First-principles data

According to DFT-r2SCAN, Al6LaSr [Amm2] has a ΔHf of -0.36 eV/atom.

At the r2SCAN+rVV10 level, HgTe2Zr [P-3m1] shows a magnetic moment of 0.00 Bohr magnetons per atom.

According to HSE06, with the vacuum from r2SCAN+rVV10, the (001) surface of AlCuSe4Si [I222] has a HSE06 ionisation potential (IP) of 5.75 eV and an E_vac − E_CBM (HSE06, most stable face) of 3.63 eV.

According to r2SCAN+rVV10, AlH4ISr [P4/n] has a mass per unit volume of 2.87 g cm⁻³, an energy relative to the most stable decomposition products of 59 meV/atom and an E_coh per atom of 2.95 eV/atom.

According to DFT-r2SCAN, AuGeTb [P6_3mc] has a mass per unit volume of 11.32 g cm⁻³, an energy relative to the most stable decomposition products of -102 meV/atom and a D(EF) of 0.13 per eV per atom.

At the DFT-PBEsol level, N2Se3Sm4 [C2/m] shows a Hubbard-I promotion energy of an f electron into empty conduction states of 6.3 eV.

At the r2SCAN+rVV10 level, GaGe14O32V [Cmmm] shows a bulk modulus of 255 GPa.

According to PBEsol, SiC: 4H-SiC with 3 C removed, structure 8d66d4 has an E − E_start of 0.06 eV.

At the DFT-r2SCAN level, the (10-13) surface of AlCaSi [P6_3/mmc] shows a specific surface energy of 0.88 J m⁻².

At the DFT-PBE level, the HS-Si(O)-O-Si-CN dimer structure (ε = +0.5%) shows a combined strain and steric hindrance energy of 0.87 eV per dimer and an ionization energy of 6.25 eV.

According to r2SCAN+rVV10, Tl2Si2O5 [P321] has a mass per unit volume of 5.71 g cm⁻³, an energy relative to the most stable decomposition products of 84 meV/atom and an E_coh per atom of 5.42 eV/atom.

According to DFT-r2SCAN, the (100) surface of AcInPd2 [Pnma] has an electron work function of 2.63 eV.

At the DFT-r2SCAN level, Hf4NaPb2Pt [I4/mcm] shows a mass per unit volume of 12.80 g cm⁻³, an E_coh per atom of 5.08 eV/atom and a D(EF) of 0.47 per eV per atom.

According to RPBE with the computational hydrogen electrode, a layer of gold on the (111) face of silver has an ORR overpotential of 0.829 V.

At the r2SCAN+rVV10 level, the (0001) surface of CsSb4O6Cl [P6/mmm] (another cut) (remark: may be polar) shows a specific surface energy of 0.54 J m⁻².

According to DFT-r2SCAN, OsSiY [P4/nmm] has a magnetic moment of 0.00 Bohr magnetons per atom.